Compound; Space group; System; Functional; Remark; Result
a-In-Ga-O (cation ratio In:Ga = 3:1); -; "Ga atom (neighbours O at 1.82, 1.83 and 1.85 Å; H at 1.63 Å; nearest metal Ga at 3.23 Å; 1.63 Å from the defect) at an O vacancy holding one H (charge +1; as H on metal; the missing O was bonded to 3 In and 1 Ga; nearest metals Ga at 1.7 Å, In at 2.2 Å, In at 2.5 Å, Ga at 3.3 Å and In at 3.4 Å)"; LAK ΔSCF on r2SCAN geometries; "not checked against measurements; a learned potential made the glass; without the cell's charged background, about 0.2 eV higher per unit of positive charge"; core-electron binding energy shift ΔCEBE of Ga 2p from the Ga mean in the defect-free film 0.40 eV
bare Si(100) p(2×2) surface with tilted dimers; -; "N atom (in C9H24HfN3; bonded to 2 C and Hf, and to Si of the surface) of the adsorbed product of the step Hf(NEtMe)4 → Hf(NEtMe)3* + NEtMe*, coverage 0.85 per nm²"; r2SCAN ΔSCF on r2SCAN+rVV10 geometries; "not checked against measurements; the product may have lower forms"; "N 1s core-level shift relative to N bonded to 2 C and one Hf in gas-phase Hf(NEtMe)4 1.64 eV; initial-state contribution to the N 1s core-level shift relative to N bonded to 2 C and Hf in gas-phase Hf(NEtMe)4 3.29 eV; relaxation contribution to the N 1s chemical shift, referenced to N bonded to 2 C and one Hf in the free Hf(NEtMe)4 molecule -1.65 eV"
loss of one H atom from adsorbed SiH₂OH to the Mo(111) surface, leaving SiHOH* and H*; -; -; RPBE//rev-vdW-DF2; -; ETS − EIS, with the adsorbed reactant as initial state 0.25 eV
gaseous SiCl2(C2H4); -; -; PBE0-D3(BJ); -; "d(Si-Cl), centre to ligand 2.032 Å; d(Si-C), centre to ligand 1.812 Å; central Si atomic charge from intrinsic atomic orbitals 1.11 e; QTAIM atomic charge q(Si) at the central atom 2.80 e"
TiO₂ in the rutile structure with Sc on 2 of the Ti sites and 1 O site left vacant in 8 formula units; -; lowest arrangement found, (110) film at +2% biaxial strain, space group Imm2, the ideal rutile cell's axes a ≤ b; DFT-LDA; "the same calculation in PBEsol on the r2SCAN+rVV10 structure missed its lab check; for one orientation of the dopants"; "clamped-ion permittivity ε∞,a 6.02; ε∞ (E ∥ b) 6.02; cc component of the high-frequency dielectric tensor ε∞ 6.69"
Rh₂Si; Pnma; r2SCAN structure, axes b < a < c; r2SCAN + spin-orbit coupling + Boltzmann transport with a constant mean free path; the same calculation in r2SCAN missed its lab check; "ordinary Hall coefficient R0 at 295 K in a weak field parallel to a (negative for electron-like carriers) 0.057 ×10⁻¹⁰ m³/C; ordinary Hall coefficient for B ∥ b and ωcτ ≪ 1 at 295 K (RH < 0 for electrons) -2.22 ×10⁻¹⁰ m³/C; ordinary weak-field Hall coefficient at 295 K with the field along the c axis (negative for electron-like carriers) -2.77 ×10⁻¹⁰ m³/C; directional mean of the ordinary Hall coefficient for ωcτ ≪ 1 at 295 K (RH < 0 for electrons) -1.64 ×10⁻¹⁰ m³/C"
amorphous SiO₂ with 4.1 OH per 100 Å² of surface; -; "tetrakis(dimethylamido)hafnium adsorbed on a full inhibitor layer of butyltrihydroxysilane (bound by Si(nBu)(OH)3 + H* → SiC4H11O2* + H2O; 2.8 per nm²), less one molecule per cell,, 1.45 nm² cell"; r2SCAN+rVV10; "not checked against measurements; a better pose may have been missed; one patch of a glass that a learned potential made; the slab has a lower form"; molecular adsorption energy, E(surface + molecule) − E(surface) − E(molecule) -1.12 eV
zinc blende ZnO with Ca on 33.3% of the cation sites; -; stress-free, one quasi-random Zn32Ca16O48 cell; DFT (PBEsol); not checked against measurements; energy difference from the wurtzite phase, E − E_wurtzite 37.8 meV per formula unit
isolated TiO₂(100) slab of 8 cation planes built from the α-PbO₂-like Pbcn phase; -; indexed on a 4.5 × 5.5 × 4.9 Å cell, bare; r2SCAN+rVV10; not checked against measurements; "in-plane surface stress τ in the direction of the 4.88 Å cell vector (positive in tension) -5.74 N/m; diagonal component of the surface stress tensor perpendicular to the 4.88 Å lattice vector (tension taken as positive) -1.19 N/m; absolute shear surface stress along the 4.88 Å lattice vector 0.00 N/m"
orthorhombic Hf0.5Zr0.5O2 between TiN(111) electrodes with 5.6 more O per nm²; -; "added C atom (bonded to 3 Ti at 2.08 to 2.21 Å and 2 Hf at 2.12 to 2.24 Å; 1.4 Å outside the electrode's outer plane that the polarization points towards) at C on O's site (1.4 Å outside the electrode's outer plane that the polarization points towards) in a stack"; r2SCAN ΔSCF; "atoms' shifts narrowly missed their lab check; one small model of the interface; the oxide has a head-to-head domain wall; the oxide's binding energies are probably too high"; C 1s XPS peak position in binding energy (EF = 0, calibrated to one measured peak) 282.13 eV
the reaction AlH3* → AlH2* + H* on Al/Ir-terminated IrAl(110); -; -; optB88-vdW//rev-vdW-DF2; "the same calculation in rev-vdW-DF2 missed its lab check; a bond is so stretched that an adsorbate may be little more than its pieces"; ETS − EIS, with the adsorbed reactant as initial state 0.14 eV
vacuum-separated HfO₂ (111) slab containing 8 cation planes and constructed from the non-centrosymmetric orthorhombic structure (space group Pca2_1); -; polar axis c, in-plane lattice relaxed, with areas as cut, bare; one-shot HSE06 on r2SCAN+rVV10 orbitals and geometries; "not checked against measurements; the k-mesh can miss a band edge"; "electron affinity of the P+ face measured from the bulk EC -0.01 eV; electron affinity χ of the negatively poled surface, referenced to the bulk conduction band minimum 3.82 eV"
BN; F-43m; coherent twin boundary with (111) as the twin plane, a rotation twin, with 10×10²⁰ free electrons per cm³; PBEsol on r2SCAN geometries; not checked against measurements; planar fault energy 121 mJ/m²
amorphous InGaZnO4; -; "In atom (neighbours O at 2.12, 2.19, 2.19, 2.21 and 2.28 Å; H at 1.79 Å; nearest metal Ga at 2.96 Å; 1.79 Å from the defect) at interstitial H (charge -1; as H on metal; nearest metals In at 1.8 Å, In at 1.8 Å, Ga at 2.7 Å, Ga at 3.1 Å and In at 3.2 Å)"; DFT (r2SCAN); "not checked against measurements; a learned potential made the glass; usually not the lowest form at this charge; without the cell's charged background, about 0.2 eV higher per unit of positive charge; with the core hole its sign may differ"; "initial-state In 1s binding energy relative to the average for indium in the defect-free film -0.14 eV; initial-state ΔBE(In 1s) vs. the same atom without the defect 0.04 eV"
cyclo[C(CH2CH3)CH2CH2CH2CH2] adsorbed on Rh(111); -; -; rev-vdW-DF2; this method missed its lab check; formation energy relative to CH₄(g) and H₂(g) 4.45 eV
the reaction Al(CH3)3F* → Al(CH3)2F* + CH3* on Al-terminated γ-TiAl(110); -; -; r2SCAN+rVV10//rev-vdW-DF2; "this method puts whole depositions too far uphill; the slab's lower magnetic state isn't used"; ΔEr (each adsorbed species calculated separately) -0.45 eV